Calculated properties

At the PBE0 level, Ca₂Sc₂O₅ (#63) shows a magnetic moment per atom of 0.00 μ_B/atom.

According to HSE06+D3, AgGa₅Te₈ (#111) has a volume of 29.3 Å³/atom.

At the r²SCAN level, YNiSn₃ (#139) shows a volume of 23.1 Å³/atom.

According to r²SCAN, W2C (P-31m) has a density of 16.82 g/cm^3, a decomposition energy ΔEd (compound minus competing phases) of 127 meV per atom and a DOS at the Fermi level of 0.55 per eV per atom. Experimentally, W2C (hexagonal) has a density of 17.15 g/cm³ (X-ray).